Calculated properties

With DFT-LDA, we obtain for a neutral Nb vacancy (next to 6 Nb, 5 Si and 4 Ti) in Ti5Nb5Si6 (space group Cm) (48-atom cell, from the pure elements) (remark: doubtful: it includes the strain energy of another functional's geometry) a defect formation enthalpy ΔH_f of 3.26 eV. With HSE06 hybrid DFT, we obtain for a neutral Nb vacancy (V_Nb) in tetragonal Ta₂Nb (space group No. 139) (Nb-rich limit, 27-atom supercell) (remark: doubtful: it includes the strain energy of another functional's geometry) a defect formation enthalpy ΔH_f of 3.32 eV. With DFT (PBEsol), we obtain for a neutral Ca-on-K antisite (site 2 of 2) in K2CaSnO4 (space group P2/m) (32-atom cell, from the pure elements) a defect formation enthalpy ΔH_f of -1.36 eV. With MACE-MPA-0 (machine-learned potential), we obtain for a neutral Sn vacancy (V_Sn) (site 1 of 3) in monoclinic ordered Sn₀.₁₈₇₅Ge₀.₈₁₂₅ (space group No. 8) (Sn-rich limit, 48-atom supercell) a defect formation enthalpy ΔH_f of -0.38 eV. With PET-MAD-S 1.6 (machine-learned potential), we obtain for a neutral N vacancy (next to 1 Si) in HfGe4SiN8 (space group R3m) (28-atom cell, from the pure elements) a defect formation enthalpy ΔH_f of 2.79 eV. With MACE-MPA-0 (machine-learned potential), we obtain for neutral antisite La on the Zn sublattice (La_Zn) in tetragonal La₄CuZn (space group No. 123) (vs. pure elements, 24 atoms/cell) a defect formation enthalpy ΔH_f of 1.16 eV. With rVV10, we obtain for a neutral Sn-on-S antisite (site 2 of 3) in Zr2SnS6 (space group P-3m1) (36-atom cell, from the pure elements) a defect formation enthalpy ΔH_f of 1.37 eV. With r2SCAN+D3(BJ)-ATM, we obtain for a neutral H interstitial defect (Hᵢ) in tetragonal La₄Pt (space group No. 87) (vs. pure elements, 25 atoms/cell) a defect formation enthalpy ΔH_f of -0.82 eV. Calculations on a neutral Sb-on-Ga antisite (next to 2 P and 2 Sb) in In3Ga3P2Sb4 (space group Cm) (36-atom cell, from the pure elements) with HSE06 hybrid DFT (remark: doubtful: it includes the strain energy of another functional's geometry) yield a defect formation enthalpy ΔH_f of 1.15 eV. With r2SCAN-L, we obtain for neutral antisite Si on the Ti sublattice (Si_Ti) in trigonal ZrTiSi (space group No. 157) (vs. pure elements, 27 atoms/cell) (remark: doubtful: it includes the strain energy of another functional's geometry) a defect formation enthalpy ΔH_f of 1.04 eV. Calculations on a neutral Ga vacancy (V_Ga) (site 1 of 6) in triclinic InGa₆AlSb₈ (space group No. 1) (vs. pure elements, 32 atoms/cell) with PET-MAD-S 1.6+D3(BJ) (machine-learned potential) yield a defect formation enthalpy ΔH_f of 2.26 eV. Calculations on a neutral B interstitial defect (Bᵢ) in cubic ordered Mg₀.₅Zn₀.₅Ni₂ (space group No. 216) (vs. pure elements, 24 atoms/cell) with r2SCAN meta-GGA yield a defect formation enthalpy ΔH_f of 0.82 eV.